First-principles data

In the lab, unstrained MgPtSi (phase not stated) shows a band gap of 0 eV (a metal, no gap). At the r²SCAN level, magnesium platinum silicide (MgPtSi) in P4/nmm (same cell size and shape as MgNiSi) shows a calculated band gap of 0.00 eV.
At the HSE level, intermetallic Fe3GaZn2 in P6/mmm (same cell size and shape as Fe3GaSn2) shows a calculated band gap of 0.00 eV.
Experimentally, CaSi2 (Cc type, tetragonal) has a band gap of 0 eV (a metal, no gap). According to HISS, AlB2-type CaSi2 in P6/mmm has a calculated band gap of 0.00 eV.
According to r2SCAN+rVV10, chromium telluride (CrTe2) in Pa-3 has a calculated band gap of 0.00 eV.
At the r2SCAN+D4 level, ZnAl2O4 spinel in Fd-3m (-2.25% strain along [110], no Poisson relaxation) shows a calculated band gap of 4.85 eV.
At the BEEF-vdW level, Pb3Cd2S3Te2 in R3m shows a calculated band gap of 0.66 eV.
According to revPBE0, ZnGaNO in Pmc21 (same cell size and shape as ZnAlNO) has a calculated band gap of 3.68 eV.
According to B1WC, GeSi5 in I-4m2 (-2.4% strain along [001], no Poisson relaxation) has a calculated band gap of 0.93 eV.
According to SCAN0, Al2PSb in P3m1 (+3% (0001) biaxial strain) has a calculated band gap of 1.60 eV.
Experiment gives Ir (phase not stated) a band gap of 0 eV (metallic, no gap). According to HSE, hexagonal close-packed Ir has a calculated band gap of 0.00 eV.
At the rev-vdW-DF2 level, Sc2Cu3Zn in P-3m1 (on the lattice of Sc2Ir3Zn) shows a calculated band gap of 0.00 eV.
According to WC, Cu2SiO4 in I-42d (+1.6% biaxial strain in the (001) plane) has a calculated band gap of 0.00 eV.
At the DFT-LDA level, HgZn4S5 in I-4 shows a calculated band gap of 1.33 eV.
According to BLYP, Zr4Au in I4/mmm has a calculated band gap of 0.00 eV.
At the HSE level, BiSbO3 in Pna21 ([100] axis strained uniaxially by -3%) shows a calculated band gap of 3.46 eV.
At the HISS level, Ag2SeS in Cm (remark: doubtful: it relaxed to a cell whose proportions differ from the given one's by over 8%) shows a calculated band gap of 0.00 eV.